## interfacial Co at coincident Cu(111)/Mo(110), areal solute density 1/1.11 nm⁻², commensurate 10:8 surface cells, θ = 5.3°, ε(Mo) = 0.3%, -1.7%
RPBE results
remark: the same calculation in r2SCAN missed its lab check; an idealized interface, with no sites tried inside the Mo; the conductor would break within itself first
Rice-Wang change in the work of separation per solute atom (negative if embrittling) (solute on the Cu fracture surface): 0.37 eV

## O interstitial at the Al-terminated θ-CuAl2(001)–Ta-terminated WC-type TaN(0001) coincidence interphase boundary, interfacial solute density of one atom per 1.08 nm², 3:15 surface cells in coincidence at 15°, TaN side strained by 0.1% and -3.7%
PBEsol results
remark: the same calculation in r2SCAN missed its lab check; an idealized interface, with no sites tried inside the TaN; the conductor would break within itself first; the fracture surfaces are metastable
Rice-Wang change in the work of separation per solute atom (negative if embrittling) (solute on the TaN fracture surface): -1.01 eV

## B at the Σ11 (113)[1-10] STGB in bcc W, 1 solute atom per 1.00 nm²
RPBE results
remark: only its sign in r2SCAN was checked against measurements
Rice-Wang change in the work of separation per solute atom (negative if embrittling) (solute at its most stable site on either fracture surface): 0.66 eV

## Cu replacing Si at the (103)[010] STGB in C11b MoSi2, 1 solute atom per 0.99 nm²
RPBE results
remark: not checked against measurements
Rice-Wang change in the work of separation per solute atom (negative if embrittling) (solute at its most stable site on either fracture surface): 0.76 eV

## Ni at the Rh(111)/3C-SiC(111) coincidence interface with Si-terminated SiC, interfacial solute density of one atom per 0.75 nm², 4:3 surface cells in coincidence at 30°, SiC side strained by 0.7% and 0.7%
PBEsol results
remark: the same calculation in r2SCAN missed its lab check; an idealized interface, with no sites tried inside the SiC; the conductor would break within itself first; includes a transfer of charge that parted faces wouldn't have
Rice-Wang change in the work of separation per solute atom (negative if embrittling) (solute on the SiC fracture surface): 0.05 eV

## P at the coincidence interface of Mo(110) with two sheets of graphene, one solute atom per 1.12 nm², matched at 16:22 surface cells, rotated by 6.2°, graphene strained by -0.1% and -2.6%
RPBE+D4 results
remark: the same calculation in r2SCAN missed its lab check; an idealized interface, with no sites tried inside the graphene; its dispersion energy is unsure; its electronic state is unsure
Rice-Wang change in the work of separation per solute atom (negative if embrittling) (solute on the Mo fracture surface): -0.14 eV

## Ca at the Mo Σ3 (112) symmetric tilt GB with [1-10] tilt axis (bcc), 1 solute atom per 0.73 nm²
r2SCAN results
remark: only its sign was checked against measurements
Rice-Wang change in the work of separation per solute atom (negative if embrittling) (solute left where the cleavage finds it): -3.53 eV
change in the work of separation per area (solute left where the cleavage finds it): -0.78 J/m²

## interstitial O at the Si-terminated NiSi2(111)/N-terminated TiN(111) coincidence interface, interfacial solute density of one atom per 0.88 nm², 7:12 surface cells in coincidence at 10.9°, TiN side strained by -2.8% and -2.8%
r2SCAN results
remark: this method missed its lab check; an idealized interface, with no sites tried inside the TiN; the fracture surfaces are metastable; the conductor would break within itself first
Rice-Wang change in the work of separation per solute atom (negative if embrittling) (solute on the NiSi2 fracture surface): -1.19 eV
change in the work of separation per area (solute on the NiSi2 fracture surface): -0.22 J/m²

## Cu substituting for Si at the B20 CoSi(001)/Ti-terminated TiN(111) coincidence interface, interfacial solute density of one atom per 1.15 nm², 6:15 surface cells in coincidence at 0°, TiN side strained by 1.5% and -2.4%
PBEsol results
remark: the same calculation in r2SCAN missed its lab check; an idealized interface, with no sites tried inside the TiN; the interface was relaxed in a higher electronic state; the conductor would break within itself first
Rice-Wang change in the work of separation per solute atom (negative if embrittling) (solute on the TiN fracture surface): 1.73 eV

## interfacial Ni at coincident Rh(111)/Ti(0001), areal solute density 1/1.00 nm⁻², commensurate 16:13 surface cells, θ = 13.9°, ε(Ti) = 1.6%, 1.6%
PBEsol results
remark: the same calculation in r2SCAN missed its lab check; an idealized interface, with no sites tried inside the Ti; a lower structure may exist; the conductor would break within itself first
Rice-Wang change in the work of separation per solute atom (negative if embrittling) (solute on the Ti fracture surface): -0.16 eV

## Mn_Al substitutional defect at the coincidence-site interface of NiAl(110) and Ta-terminated WC-structured TaN(0001), interfacial solute density of one atom per 1.51 nm², 13:20 surface cells in coincidence at 16.1°, TaN side strained by 1.5% and -0.6%
PBEsol results
remark: the same calculation in r2SCAN missed its lab check; an idealized interface, with no sites tried inside the TaN; the conductor would break within itself first
Rice-Wang change in the work of separation per solute atom (negative if embrittling) (solute on the NiAl fracture surface): 0.41 eV

## interstitial B at the coincidence interface of C54 TiSi2(001) with N-terminated wurtzite AlN(000-1), 1 solute per 0.79 nm², 4:9 surface-cell coincidence, twist 0.1°, AlN strain 2.5% and 1.9%, axes set so that a < b < c
r2SCAN results
remark: this method missed its lab check; an idealized interface, with no sites tried inside the AlN; the fracture surfaces are metastable; may not be fully relaxed; the conductor would break within itself first; includes a transfer of charge that parted faces wouldn't have
Rice-Wang change in the work of separation per solute atom (negative if embrittling) (solute on the AlN fracture surface): -1.87 eV
change in the work of separation per area (solute on the AlN fracture surface): -0.38 J/m²

## Be at the coincidence-site interface joining Mo(001) to TiN(001), interfacial solute density of one atom per 0.79 nm², 8:9 surface cells in coincidence at 45°, TiN side strained by -0.7% and -0.7%
RPBE results
remark: the same calculation in r2SCAN missed its lab check; an idealized interface, with no sites tried inside the TiN
Rice-Wang change in the work of separation per solute atom (negative if embrittling) (solute on the Mo fracture surface): 0.59 eV

## Y segregated at the Σ9 (221)[1-10] symmetric tilt grain boundary in fcc Cu, 1 solute atom per 0.77 nm²
RPBE results
remark: only its sign in r2SCAN was checked against measurements
Rice-Wang change in the work of separation per solute atom (negative if embrittling) (solute left where the cleavage finds it): 0.06 eV

## Ti in place of Si at the Σ = 5 (210) symmetric tilt grain boundary (tilt axis [001]) in fluorite NiSi2, 1 solute atom per 1.30 nm²
RPBE results
remark: not checked against measurements; the fracture surfaces are metastable; the cut leaves faces that lie above the crystal's plain ones
Rice-Wang change in the work of separation per solute atom (negative if embrittling) (solute left where the cleavage finds it): 1.21 eV

## In solute at the Ru(0001)∥bcc-Ta(110) CSL interface, areal solute density 1/0.76 nm⁻², commensurate 6:5 surface cells, θ = 19.5°, ε(Ta) = 0.2%, -1.8%
PBEsol results
remark: the same calculation in r2SCAN missed its lab check; an idealized interface, with no sites tried inside the Ta; the conductor would break within itself first
Rice-Wang change in the work of separation per solute atom (negative if embrittling) (solute on the Ta fracture surface): -1.07 eV

## P substituting for Cu at the coincidence interface of Al-terminated θ-CuAl2(001) with Ti(0001), areal solute density 1/1.08 nm⁻², commensurate 3:15 surface cells, θ = 15°, ε(Ti) = 0.1%, -3.6%
r2SCAN results
remark: this method missed its lab check; an idealized interface, with no sites tried inside the Ti; the partner has distorted; the host has moments that may be an artifact; the interface was relaxed in a higher electronic state; the conductor would break within itself first; the fracture surfaces are metastable
Rice-Wang change in the work of separation per solute atom (negative if embrittling) (solute on the CuAl2 fracture surface): 0.73 eV
change in the work of separation per area (solute on the CuAl2 fracture surface): 0.11 J/m²

## interfacial In in a coherent heterostructure of Cu(111) and two h-BN layers, interfacial solute density of one atom per 0.66 nm², 1:1 surface cells in coincidence at 0°, BN side strained by 0.7% and 0.7%
rev-vdW-DF2 results
remark: the same calculation in r2SCAN missed its lab check; an idealized interface, with no sites tried inside the BN
Rice-Wang change in the work of separation per solute atom (negative if embrittling) (solute on the Cu fracture surface): -0.31 eV

## substitutional Cu on an Ni site at the coincidence interface between Pnma NiSi(010) and Ta-terminated WC-type TaN(0001), interfacial solute density of one atom per 1.42 nm², 5:19 surface cells in coincidence at 7.4°, TaN side strained by 3.5% and -3%
RPBE results
remark: the same calculation in r2SCAN missed its lab check; an idealized interface, with no sites tried inside the TaN; the conductor would break within itself first
Rice-Wang change in the work of separation per solute atom (negative if embrittling) (solute on the TaN fracture surface): 0.10 eV

## substitutional Cu on the Ni site at the NiAl(110)/Ru(0001) coincidence interface, areal solute density 1/0.93 nm⁻², commensurate 8:15 surface cells, θ = 30°, ε(Ru) = -0.2%, -2.2%
PBEsol results
remark: the same calculation in r2SCAN missed its lab check; an idealized interface, with no sites tried inside the Ru; the conductor would break within itself first
Rice-Wang change in the work of separation per solute atom (negative if embrittling) (solute on the Ru fracture surface): 1.24 eV

## interstitial F at the coincidence interface of C54 TiSi2(001) with two sheets of graphene, area per solute 0.59 nm², surface cells matched 1:4, θ = 0.1°, ε_graphene = -2.8% and -3.4%, a < b < c convention
r²SCAN+rVV10 results
remark: the same calculation in r2SCAN missed its lab check; an idealized interface, with no sites tried inside the graphene; the fracture surfaces are metastable
Rice-Wang change in the work of separation per solute atom (negative if embrittling) (solute on the TiSi2 fracture surface): -0.96 eV
change in the work of separation per area (solute on the TiSi2 fracture surface): -0.26 J/m²

## Mn on an interfacial Si site (coincidence interface, Si-terminated CoSi2(111) / Ru(0001)), areal solute density 1/0.86 nm⁻², commensurate 7:13 surface cells, θ = 5.2°, ε(Ru) = 2%, 2%
PBEsol results
remark: the same calculation in r2SCAN missed its lab check; an idealized interface, with no sites tried inside the Ru; the conductor would break within itself first
Rice-Wang change in the work of separation per solute atom (negative if embrittling) (solute on the CoSi2 fracture surface): -0.86 eV

## Sb substituting for Si at the coincidence interface of Si-terminated NiSi2(111) with Ta-terminated WC-type TaN(0001), one solute atom per 0.88 nm², matched at 7:12 surface cells, rotated by 10.9°, TaN strained by -1% and -1%
RPBE results
remark: the same calculation in r2SCAN missed its lab check; an idealized interface, with no sites tried inside the TaN; the conductor would break within itself first
Rice-Wang change in the work of separation per solute atom (negative if embrittling) (solute on the NiSi2 fracture surface): -1.24 eV

## Cl substituting for Mo at the coincidence interface of tetragonal MoSi2(110) with bilayer graphene, a single solute atom per 0.71 nm², 4:13 in-plane cell ratio, misoriented by 13.9°, graphene strained 2.1%/1.8%
rev-vdW-DF2 results
remark: the same calculation in r2SCAN missed its lab check; an idealized interface, with no sites tried inside the graphene
Rice-Wang change in the work of separation per solute atom (negative if embrittling) (solute on the MoSi2 fracture surface): -1.20 eV